At the ωB97X-D3(BJ) level, gaseous CHFClBr⁺ (doublet, cation of: bromochlorofluoromethane) shows a ∠Br–C–H of 110 deg, a ∠Cl–C–F of 114 deg, a ∠Cl–C–H of 113 deg and a ∠F–C–H of 114 deg.